DFT results

| formula | space group | case | theory | calculated smallest direct gap [eV] |
|---|---|---|---|---|
| In3Al2P3As2 | R3m | -3.6% biaxial strain in the (0001) plane, other dimensions held | DFT-PBEsol | 0.746 |
| Pb2TiSnO6 | #25 | - | mTASK | 3.491 |
| C6H8Cl4Hg2N2 | #2 | - | DFT (LDA) | 2.554 |
| Mg2BeCd3Te6 | P3m1 | -1% biaxial strain in the (0001) plane | r2SCANh | 2.117 |